## YBiNb2O8 (I-4)
HSE06 results
alloy formation enthalpy from the I41/a parent compounds BiNbO₄ and YNbO₄: 4.113 meV atom⁻¹